Simulation summary

Calculations on a 180° domain wall of (010) orientation in HfO2 in its polar orthorhombic Pca2_1 structure (with the tetragonal pattern kept and the polar layers in register, at -1% biaxial strain across the polar axis) with LDA on r2SCAN+rVV10 geometries (remark: not checked against measurements; may be far too low, as this method favours a form midway through the step) yield an E_m of the whole wall for one step, with O retained in its cation tetrahedron of 41.6 mJ/m².